PBEsol on HSE06 geometries predicts that the hydrogen-palladium pair (H_i–Pd_Si) in Si (charge 0, spin 1/2, about C1 symmetry, nucleus: Si with 4 Si at 2.35 to 2.36 Å, 3.85 Å from the atom with the most spin) (remark: the isotropic part lacks core polarization) has an isotropic hyperfine constant a(²⁹Si) of -19.4 MHz and an axial spin-dipolar term b of the ²⁹Si A-tensor (A∥ = a_iso + 2b) of -3.58 MHz.